DFT results

Q: What does r2SCAN give for Y2NiCu3Ga4 [P-4m2]?
A: The reflectance (450 nm) is 47 %, the reflectance (550 nm) is 50 %, the reflectance (633 nm) is 64 % and the reflectance (650 nm) is 67 %.

Q: What does r2SCAN give for Ba3Pd6In5 [Immm, #71]?
A: The reflectance (450 nm) is 50 %, the reflectance (550 nm) is 52 %, the reflectance (633 nm) is 55 % and the reflectance (650 nm) is 57 %.

Task: estimate the r2SCAN result for Y5Al2As [I4/mcm, #140].
Answer: reflectance (450 nm) 39 %, reflectance (550 nm) 47 %, reflectance (633 nm) 53 % and reflectance (650 nm) 54 %

Q: What does r2SCAN give for Y4RhIn [F-43m, #216]?
A: The reflectance (450 nm) is 56 %, the reflectance (550 nm) is 53 %, the reflectance (633 nm) is 46 % and the reflectance (650 nm) is 45 %.

Task: estimate the r2SCAN result for Sc6MgCu5 [Cmmm].
Answer: reflectance (450 nm) 37 %, reflectance (550 nm) 40 %, reflectance (633 nm) 47 % and reflectance (650 nm) 48 %

Task: estimate the r2SCAN result for LaAl [Cmcm].
Answer: reflectance (450 nm) 63 %, reflectance (550 nm) 63 %, reflectance (633 nm) 61 % and reflectance (650 nm) 61 %

Task: estimate the r2SCAN result for Pd2PtB [Imm2, #44].
Answer: reflectance (450 nm) 52 %, reflectance (550 nm) 58 %, reflectance (633 nm) 63 % and reflectance (650 nm) 63 %

Q: What does r2SCAN give for Hf3GaC [Cmcm, #63]?
A: The reflectance (450 nm) is 40 %, the reflectance (550 nm) is 46 %, the reflectance (633 nm) is 45 % and the reflectance (650 nm) is 45 %.

Q: What does r2SCAN give for La3NiC4 [C2/m, #12]?
A: The reflectance (450 nm) is 36 %, the reflectance (550 nm) is 44 %, the reflectance (633 nm) is 53 % and the reflectance (650 nm) is 54 %.

Q: What does r2SCAN give for V5TcSi2 [P-4m2, #115]?
A: The reflectance (450 nm) is 59 %, the reflectance (550 nm) is 60 %, the reflectance (633 nm) is 59 % and the reflectance (650 nm) is 59 %.

Task: estimate the r2SCAN result for BaRh2P4 [I4/mmm, #139].
Answer: reflectance (450 nm) 34 %, reflectance (550 nm) 42 %, reflectance (633 nm) 45 % and reflectance (650 nm) 45 %

Q: What does r2SCAN give for NiCu5Au4 [P4/mmm, #123]?
A: The reflectance (450 nm) is 55 %, the reflectance (550 nm) is 64 %, the reflectance (633 nm) is 69 % and the reflectance (650 nm) is 71 %.

Task: estimate the r2SCAN+rVV10 result for Ca3YSc3Te8 [R-3m, #166].
Answer: reflectance (450 nm) 26 %, reflectance (550 nm) 32 %, reflectance (633 nm) 26 % and reflectance (650 nm) 25 %

Task: estimate the r2SCAN result for Cu2InGe [P21/m].
Answer: reflectance (450 nm) 69 %, reflectance (550 nm) 71 %, reflectance (633 nm) 71 % and reflectance (650 nm) 71 %

Q: What does r2SCAN give for LaRhSn [Pnma, #62]?
A: The reflectance (450 nm) is 50 %, the reflectance (550 nm) is 44 %, the reflectance (633 nm) is 46 % and the reflectance (650 nm) is 47 %.

Q: What does r2SCAN give for Hf3ZrAl8 [R3m]?
A: The reflectance (450 nm) is 59 %, the reflectance (550 nm) is 60 %, the reflectance (633 nm) is 59 % and the reflectance (650 nm) is 59 %.

Task: estimate the r2SCAN result for Ta2RhPt [I4/mmm, #139].
Answer: reflectance (450 nm) 55 %, reflectance (550 nm) 60 %, reflectance (633 nm) 57 % and reflectance (650 nm) 57 %

Task: estimate the r2SCAN result for YNi2Si [Pnma, #62].
Answer: reflectance (450 nm) 49 %, reflectance (550 nm) 56 %, reflectance (633 nm) 59 % and reflectance (650 nm) 59 %

Task: estimate the r2SCAN result for Ti2NiAs [P21/m].
Answer: reflectance (450 nm) 51 %, reflectance (550 nm) 50 %, reflectance (633 nm) 50 % and reflectance (650 nm) 50 %

Q: What does r2SCAN give for Ba3Ga4Al2 [C2/m, #12]?
A: The reflectance (450 nm) is 51 %, the reflectance (550 nm) is 46 %, the reflectance (633 nm) is 47 % and the reflectance (650 nm) is 47 %.

Task: estimate the r2SCAN result for Ca2CuAu4Si3 [P-4m2, #115].
Answer: reflectance (450 nm) 54 %, reflectance (550 nm) 50 %, reflectance (633 nm) 55 % and reflectance (650 nm) 56 %

Q: What does r2SCAN give for Sc12Ni5Ga [Immm, #71]?
A: The reflectance (450 nm) is 47 %, the reflectance (550 nm) is 54 %, the reflectance (633 nm) is 55 % and the reflectance (650 nm) is 55 %.

Q: What does r2SCAN give for NbV2Al [P4/mmm, #123]?
A: The reflectance (450 nm) is 54 %, the reflectance (550 nm) is 55 %, the reflectance (633 nm) is 57 % and the reflectance (650 nm) is 57 %.

Q: What does r2SCAN give for RhPt2Ag [P4/mmm, #123]?
A: The reflectance (450 nm) is 66 %, the reflectance (550 nm) is 70 %, the reflectance (633 nm) is 72 % and the reflectance (650 nm) is 72 %.